DFT results

With r2SCAN shifted to the HSE06 gap, we obtain for Cu₈SiSe₆ (space group Pmn2₁, No. 31) a n (E ∥ a, λ = 589 nm) of 3.51, a n (E ∥ b, λ = 589 nm) of 3.41 and a refractive index along the c axis at 589 nm of 3.53.
With r2SCAN+U+rVV10, we obtain for RbGe₂VCl₈ (space group P1̄, No. 2) a density of states effective mass for electrons of 5.3 m₀, a CB effective density of states at 300 K of 3e+20 cm⁻³, an energy separation to the next conduction band of the same spin of 1.20 eV, an energy of the opposite-spin conduction band minimum above the CBM of 1.21 eV, a hole effective mass m_h* of 2.8 m₀ and a hole density-of-states effective mass of 2.4 m₀.
Calculations on C₈H₇EuO₉S (space group P1̄, No. 2) with r2SCAN+rVV10 shifted to the HSE06 gap yield a zero-frequency electronic refractive index of 1.71, an ion-clamped dielectric constant of 2.92, an index of refraction at 589 nm of 1.77, a long-wavelength Δn of 0.224, a birefringence at 589 nm of 0.288 and a direct optical absorption onset E_onset at 1 μm⁻¹ of 2.68 eV.
With r2SCAN shifted to the HSE06 gap+SOC, we obtain for BaPaPO₂ (space group P4mm, No. 99) a zero-frequency electronic refractive index of 2.59, an ion-clamped dielectric constant of 6.69, an index of refraction at 589 nm of 2.98, a long-wavelength Δn of 0.505, a birefringence at 589 nm of 0.794 and a direct optical absorption onset E_onset at 1 μm⁻¹ of 2.21 eV.